{"compound": "hydroxylated monoclinic HfO2(-111), with 2.3 terminal OH, 2.3 bridging OH and 2.3 H2O per nm²", "system": "Ga atom (in C2H6Ga; bonded to 2 C, and to 2 O of the surface) of the adsorbed product of the step O-H* + GaMe3 → O-GaMe2* + CH4, coverage 0.76 per nm²", "method": "PBEsol ΔSCF on r²SCAN+rVV10 geometries", "remark": "its lab check passed, but had no case like this; its calibration, in a metal, may not carry over; the product may have lower forms", "Ga 2p3/2 binding energy (referenced to the vacuum level of the adsorbate-free surface, calibrated to one measured line) [eV]": 1121.68}
{"compound": "pristine GaN (101̄0) facet", "system": "surface Ga atom (bonded to 3 N, and to O of the adsorbate; 0.1 Å below the adsorbate-free surface's top heavy atom; one of 2 alike) beside reacted H2O2 (split into HO2 (on Ga) and H (on N)), areal coverage of 1.01 per square nanometer", "method": "r²SCAN ΔSCF on r²SCAN+rVV10 geometries", "remark": "its lab check passed, but had no case like this; its calibration, in a metal, may not carry over; other products may be lower", "Ga 2p3/2 binding energy (referenced to the vacuum level of the adsorbate-free surface, calibrated to one measured line) [eV]": 1121.96}
{"compound": "amorphous InGaZnO4 with 6.9 OH per nm²", "system": "surface Ga atom (bonded to 4 O; 4.7 Å below the adsorbate-free surface's top heavy atom) beside the adsorbed product of the step O-H* + O-AlCl2* → (O)2AlCl* + HCl (earlier: AlCl3 monomer binds at O-H and loses Cl as HCl), coverage 0.86 per nm²", "method": "r²SCAN ΔSCF on r²SCAN+rVV10 geometries", "remark": "its lab check passed, but had no case like this; one small patch, and a learned potential made the glass; the surface is metastable, as it has a lower form; its calibration, in a metal, may not carry over; the product may have lower forms", "Ga 2p3/2 binding energy (referenced to the vacuum level of the adsorbate-free surface, calibrated to one measured line) [eV]": 1121.51}
{"compound": "β-Ga₂O₃ (010) surface without adsorbates", "system": "surface Ga atom (bonded to 5 O; 1.7 Å below the adsorbate-free surface's top heavy atom) beside the adsorbed product of the step Hf(NMe2)4 → Hf(NMe2)3* + NMe2*, areal coverage of 0.73 per square nanometer", "method": "HSE06 ΔSCF on r²SCAN+rVV10 geometries", "remark": "its lab check passed, but had no case like this; the surface is metastable, as it has a lower form; its calibration, in a metal, may not carry over; the product may have lower forms", "Ga 2p3/2 binding energy (referenced to the vacuum level of the adsorbate-free surface, calibrated to one measured line) [eV]": 1123.84}
{"compound": "hydroxylated monoclinic ZrO2(-111), with 4.5 bridging OH per nm²", "system": "Ga atom (bonded to 3 C, and to O of the surface) of intact adsorbed GaMe3, coverage 0.75 per nm²", "method": "r²SCAN ΔSCF on r²SCAN+rVV10 geometries", "remark": "its lab check passed, but had no case like this; its calibration, in a metal, may not carry over; a bond of the surface opens", "Ga 2p3/2 binding energy (referenced to the vacuum level of the adsorbate-free surface, calibrated to one measured line) [eV]": 1120.69}
{"compound": "Ir(111) surface with a 1/4 ML (2×2) oxygen overlayer in fcc hollow sites", "system": "Ga atom (in Cl2Ga; bonded to 2 Cl, and to 2 Ir of the surface) of reacted GaCl3 (split into Cl2Ga (on Ir) and Cl (on Ir)), areal coverage of 0.98 per square nanometer", "method": "r²SCAN ΔSCF on r²SCAN+rVV10 geometries", "remark": "its lab check passed, but had no case like this; its calibration, in a metal, may not carry over; other products may be lower", "Ga 2p3/2 core-level binding energy relative to EF (calibrated against one experimental peak) [eV]": 1116.78}
{"compound": "pristine In₀.₅Ga₀.₅As (110) facet", "system": "surface Ga atom (bonded to 3 As, and to F of the adsorbate; 0.5 Å below the adsorbate-free surface's top heavy atom) beside reacted SF6 (split into F3S (with no bond to the surface), F (on In), F (on As) and F (on Ga)), areal coverage of 0.69 per square nanometer", "method": "r²SCAN ΔSCF on r²SCAN+rVV10 geometries", "remark": "its lab check passed, but had no case like this; the alloy is an ordered stand-in; its calibration, in a metal, may not carry over; other products may be lower", "Ga 2p3/2 binding energy (referenced to the vacuum level of the adsorbate-free surface, calibrated to one measured line) [eV]": 1121.89}